HSE06 on r²SCAN geometries run on amorphous indium gallium oxide with an atomic In:Ga ratio of 2:1, O atom (bonded to 3 In and 1 Ga; 3.25 Å from the defect) at an O vacancy holding one H (charge -1; as H on metal; the missing O was bonded to 1 In and 2 Ga; nearest metals Ga at 1.8 Å, Ga at 2.0 Å, In at 2.4 Å, Ga at 2.8 Å and In at 3.1 Å) (remark: such values missed their lab check; a learned potential made the glass; it may ionize in a larger cell; metals trap two of the electrons, and in HSE06 such forms are almost never as stable as charge +1; the sign means little, as η is near 1) finished: quadrupole coupling C_Q of ¹⁷O = 1.66 MHz
DFT (r2SCAN) run on glassy InGaZnO4, O atom (bonded to 2 In, 1 Ga and 1 Zn; 2.85 Å from the defect) at an O vacancy (charge +2; the missing O was bonded to 2 Ga and 1 Zn; nearest metals Zn at 2.1 Å, Ga at 2.4 Å, Zn at 2.9 Å, Ga at 2.9 Å and In at 3.1 Å) (remark: such values missed their lab check; a learned potential made the glass) finished: quadrupole coupling C_Q of ¹⁷O = 3.05 MHz, field-gradient asymmetry η = 0.54
DFT (r2SCAN) run on amorphous indium gallium oxide with an atomic In:Ga ratio of 1:5, O atom (bonded to 3 In and 1 Ga at 1.89 to 2.33 Å), defect-free, quenched sample 7 (remark: such values missed their lab check; a learned potential made the glass) finished: quadrupole coupling C_Q of ¹⁷O = -2.19 MHz, field-gradient asymmetry η = 0.36
DFT (r2SCAN) run on a-InGaZnO (In:Ga:Zn = 1:4:1), O atom (bonded to 3 Ga; 3.96 Å from the defect) at interstitial H (charge -1; as a hydroxyl; nearest metals Ga at 2.2 Å, Ga at 2.7 Å, Ga at 2.7 Å, Ga at 2.8 Å and In at 3.0 Å) (remark: such values missed their lab check; a learned potential made the glass; metals trap two of the electrons, and in HSE06 such forms are almost never as stable as charge +1; includes a lasting rearrangement of the glass) finished: quadrupole coupling C_Q of ¹⁷O = 6.19 MHz, field-gradient asymmetry η = 0.19
DFT (r2SCAN) run on a-InGaZnO (In:Ga:Zn = 1:1:2), O atom (bonded to 1 In and 3 Zn at 1.96 to 2.22 Å), defect-free, quenched sample 7 (remark: such values missed their lab check; a learned potential made the glass) finished: quadrupole coupling C_Q of ¹⁷O = 2.52 MHz, field-gradient asymmetry η = 0.82
HSE06 on r²SCAN geometries run on amorphous indium gallium oxide with an atomic In:Ga ratio of 1:2, O atom (of a hydroxyl; neighbours Ga at 1.86 Å (which has 5 O), In at 2.28 Å (5 O); H at 0.973 Å; 0.97 Å from the defect) at interstitial H (charge +1; as a hydroxyl; nearest metals Ga at 2.5 Å, In at 2.9 Å, In at 2.9 Å, Ga at 3.0 Å and Ga at 3.2 Å) (remark: such values missed their lab check; a learned potential made the glass; the structure isn't a minimum in HSE06) finished: quadrupole coupling C_Q of ¹⁷O = 7.62 MHz, field-gradient asymmetry η = 0.75
DFT (r2SCAN) run on amorphous gallium zinc oxide with an atomic Ga:Zn ratio of 1:1, O atom (bonded to 2 Ga and 2 Zn at 1.85 to 2.15 Å) (the higher in coupling of 2 such), defect-free, quenched sample 3 (remark: such values missed their lab check; a learned potential made the glass) finished: quadrupole coupling C_Q of ¹⁷O = 2.30 MHz, field-gradient asymmetry η = 0.87
HSE06 on r²SCAN geometries run on a-InGaZnO (In:Ga:Zn = 5:1:6), O atom (bonded to 2 In and 2 Ga at 1.87 to 2.40 Å), defect-free, quenched sample 6 (remark: such values missed their lab check; a learned potential made the glass) finished: quadrupole coupling C_Q of ¹⁷O = 3.12 MHz
LAK on r²SCAN geometries run on amorphous indium zinc oxide with an atomic In:Zn ratio of 2:1, O atom (bonded to 3 In and 1 Zn; 3.50 Å from the defect) at interstitial H (charge +1; as a hydroxyl; nearest metals In at 2.6 Å, In at 2.7 Å, In at 2.8 Å, In at 2.9 Å and In at 3.0 Å) (remark: such values missed their lab check; a learned potential made the glass) finished: quadrupole coupling C_Q of ¹⁷O = 1.35 MHz
LAK on r²SCAN geometries run on a-InGaZnO (In:Ga:Zn = 4:1:1), O atom (bonded to 2 In and 2 Ga; 2.61 Å from the defect) at an O vacancy (charge 0; the missing O was bonded to 3 In; nearest metals In at 1.7 Å, In at 2.1 Å, In at 2.5 Å, In at 3.1 Å and In at 3.1 Å) (remark: such values missed their lab check; a learned potential made the glass; it may ionize in a larger cell) finished: quadrupole coupling C_Q of ¹⁷O = -3.38 MHz
HSE06 on r²SCAN geometries run on amorphous In-Zn oxide (In:Zn = 5:1), O atom (bonded to 4 In at 2.08 to 2.37 Å), defect-free, quenched sample 4 (remark: such values missed their lab check; a learned potential made the glass) finished: quadrupole coupling C_Q of ¹⁷O = 3.51 MHz
LAK on r²SCAN geometries run on amorphous gallium zinc oxide with an atomic Ga:Zn ratio of 2:1, O atom (bonded to 1 Ga and 2 Zn; 2.41 Å from the defect) at an O vacancy (charge 0; the missing O was bonded to 2 Ga and 2 Zn; nearest metals Ga at 1.6 Å, Ga at 1.8 Å, Zn at 2.5 Å, Zn at 2.6 Å and Zn at 2.8 Å) (remark: such values missed their lab check; a learned potential made the glass) finished: quadrupole coupling C_Q of ¹⁷O = 5.27 MHz
HSE06 on r²SCAN geometries run on amorphous gallium zinc oxide with an atomic Ga:Zn ratio of 5:1, O atom (bonded to 2 Ga and 1 Zn; 2.23 Å from the defect) at interstitial H (charge -1; as a hydroxyl; nearest metals Ga at 2.4 Å, Ga at 2.6 Å, Ga at 2.7 Å, Zn at 3.0 Å and Ga at 3.2 Å) (remark: such values missed their lab check; a learned potential made the glass; metals trap two of the electrons) finished: quadrupole coupling C_Q of ¹⁷O = 4.66 MHz
HSE06 on r²SCAN geometries run on a-InGaZnO (In:Ga:Zn = 3:2:1), O atom (bonded to 2 In and 1 Ga; to 3 In and 1 Ga without the defect; 3.45 Å from the defect) at interstitial H (charge -1; as H on metal; nearest metals In at 1.8 Å, Zn at 2.1 Å, Ga at 2.7 Å, Zn at 3.1 Å and Ga at 3.5 Å) (remark: such values missed their lab check; a learned potential made the glass; usually not the lowest form at this charge; the sign means little, as η is near 1) finished: quadrupole coupling C_Q of ¹⁷O = 3.36 MHz
DFT (r2SCAN) run on a-InGaZnO (In:Ga:Zn = 1:2:1), O atom (bonded to 3 Ga at 1.83 to 1.91 Å), defect-free, quenched sample 7 (remark: such values missed their lab check; a learned potential made the glass) finished: quadrupole coupling C_Q of ¹⁷O = 5.75 MHz, field-gradient asymmetry η = 0.20
DFT (r2SCAN) run on amorphous In-Ga-Zn oxide (In:Ga:Zn = 2:1:3), O atom (bonded to 2 In, 1 Ga and 1 Zn; 3.47 Å from the defect) at an O vacancy with two H 3.6 and 3.9 Å away (charge +2; as one H on metal and a hydroxyl; the missing O was bonded to 1 In and 3 Zn; the metals nearest to the vacant site are Zn at 1.7 Å, Zn at 2.2 Å, Zn at 2.2 Å, In at 2.5 Å and Zn at 3.0 Å) (remark: such values missed their lab check; a learned potential made the glass) finished: quadrupole coupling C_Q of ¹⁷O = -2.71 MHz, field-gradient asymmetry η = 0.87
LAK on r²SCAN geometries run on glassy Ga2O3, O atom (bonded to 3 Ga; 3.10 Å from the defect) at an O vacancy holding one H (charge -1; as H on metal; the missing O was bonded to 3 Ga; nearest metals Ga at 1.7 Å, Ga at 1.7 Å, Ga at 2.0 Å, Ga at 3.3 Å and Ga at 3.3 Å) (remark: such values missed their lab check; a learned potential made the glass; metals trap two of the electrons) finished: quadrupole coupling C_Q of ¹⁷O = 4.78 MHz
DFT (r2SCAN) run on amorphous indium zinc oxide with an atomic In:Zn ratio of 1:5, O atom (bonded to 2 In and 2 Zn at 1.98 to 2.16 Å), defect-free, quenched sample 6 (remark: such values missed their lab check; a learned potential made the glass) finished: quadrupole coupling C_Q of ¹⁷O = 4.50 MHz, field-gradient asymmetry η = 0.60
DFT (r2SCAN) run on a-InGaZnO (In:Ga:Zn = 3:1:1), O atom (bonded to 1 In and 2 Ga at 1.85 to 2.16 Å), defect-free, quenched sample 8 (remark: such values missed their lab check; a learned potential made the glass) finished: quadrupole coupling C_Q of ¹⁷O = 6.32 MHz, field-gradient asymmetry η = 0.40
LAK on r²SCAN geometries run on amorphous indium zinc oxide with an atomic In:Zn ratio of 1:2, O atom (bonded to 1 In and 3 Zn; 3.14 Å from the defect) at an O vacancy (charge 0; the missing O was bonded to 4 Zn; nearest metals Zn at 1.6 Å, Zn at 1.7 Å, Zn at 1.8 Å, Zn at 2.4 Å and Zn at 3.4 Å) (remark: such values missed their lab check; a learned potential made the glass) finished: quadrupole coupling C_Q of ¹⁷O = -1.47 MHz
HSE06 on r²SCAN geometries run on amorphous gallium zinc oxide with an atomic Ga:Zn ratio of 1:2, O atom (bonded to 1 Ga and 2 Zn at 1.83 to 1.94 Å), defect-free, quenched sample 7 (remark: such values missed their lab check; a learned potential made the glass) finished: quadrupole coupling C_Q of ¹⁷O = 5.61 MHz
LAK on r²SCAN geometries run on amorphous In-Zn oxide (In:Zn = 1:3), O atom (bonded to 1 In and 3 Zn; 3.36 Å from the defect) at interstitial H (charge +1; as a hydroxyl; nearest metals Zn at 2.3 Å, Zn at 2.5 Å, Zn at 2.5 Å, Zn at 2.5 Å and In at 2.6 Å) (remark: such values missed their lab check; a learned potential made the glass) finished: quadrupole coupling C_Q of ¹⁷O = 3.38 MHz
HSE06 on r²SCAN geometries run on a-InGaZnO (In:Ga:Zn = 1:3:2), O atom (bonded to 3 Ga; 3.21 Å from the defect) at an O vacancy with one H 2.5 Å away (charge -1; as H on metal; the missing O was bonded to 2 In, 1 Ga and 1 Zn; the metals nearest to the vacant site are In at 1.8 Å, In at 1.9 Å, Ga at 2.3 Å, Zn at 2.5 Å and Zn at 3.7 Å) (remark: such values missed their lab check; a learned potential made the glass; metals trap two of the electrons, and in HSE06 such forms are almost never as stable as charge +1) finished: quadrupole coupling C_Q of ¹⁷O = 5.60 MHz
DFT (r2SCAN) run on amorphous In2O3, O atom (bonded to 4 In; to 3 In without the defect; 3.64 Å from the defect) at an O vacancy with one H 2.6 Å away (charge -1; as H on metal; the missing O was bonded to 4 In; the metals nearest to the vacant site are In at 1.8 Å, In at 2.1 Å, In at 2.3 Å, In at 3.0 Å and In at 3.9 Å) (remark: such values missed their lab check; a learned potential made the glass; it may ionize in a larger cell; metals trap two of the electrons, and in HSE06 such forms are almost never as stable as charge +1) finished: quadrupole coupling C_Q of ¹⁷O = -3.00 MHz, field-gradient asymmetry η = 0.51